Simulation summary

Within DFT-PBEsol, ZrTi3O8 (P-4m2) (+1.5% uniaxial strain along [110]) is found to have an average transverse strain of -0.619 %.
rhombohedral LaAlO3 (R-3c) (+1% uniaxial strain along [0001]) was studied in DFT-PBEsol, where its average transverse strain equals -0.196 %.
Within DFT-PBE, rhombohedral Li₂NbO₆Ta (R3̄) (+1.5% [0001] uniaxial strain) is found to have an average transverse strain of -0.459 %.
Within DFT-PBEsol, InGa5As6 (P3m1) (-3% uniaxial strain along [0001]) is found to have an average transverse strain of 0.556 %.
Tl2CdSnTe4 (I-42m) (+0.75% uniaxial strain along [110]) was studied in DFT-PBE, where its average transverse strain equals -0.171 %.
tetragonal Cl₁₀CoCs₆Zn (I4̄2m) (-0.8% [110] uniaxial strain) was studied in DFT-PBEsol, where its average transverse strain equals 0.197 %.
rutile O₂Ti (P4₂/mnm) (-1% [001] uniaxial strain) was studied in DFT-PBE, where its average transverse strain equals 0.342 %.
Within DFT-PBE, hexagonal Co₂Rh (P6̄m2) (+2% [0001] uniaxial strain) is found to have an average transverse strain of -0.405 %.
Within DFT-PBE, rhombohedral InN₄Sc₃ (R3̄m) (+3.6% [11̄00] uniaxial strain) is found to have an average transverse strain of -0.682 %.
α-Hf (-1% [112̄0] uniaxial strain) was studied in DFT-r2SCAN, where its average transverse strain equals 0.280 %.
Within DFT-PBEsol, CdZnTe2 (P3m1) (+0.75% uniaxial strain along [11-20]) is found to have an average transverse strain of -0.231 %.
trigonal Al₂As₃In (P3m1) (+0.8% [0001] uniaxial strain) was studied in DFT-PBEsol, where its average transverse strain equals -0.177 %.
rhombohedral AlAs₄Ga₂In (R3m) (-3% [0001] uniaxial strain) was studied in DFT-PBE, where its average transverse strain equals 0.657 %.
orthorhombic BaHfO₆SnSr (Pmmm) (+1.6% [010] uniaxial strain) was studied in DFT-r2SCAN, where its average transverse strain equals -0.388 %.
Within PBE+D3(BJ), WSSe (P-3m1) (+1% uniaxial strain along [11-20]) is found to have an average transverse strain of -0.167 %.
Nb4InC3 (P63/mmc) (+1.6% uniaxial strain along [0001]) was studied in DFT-PBEsol, where its average transverse strain equals -0.337 %.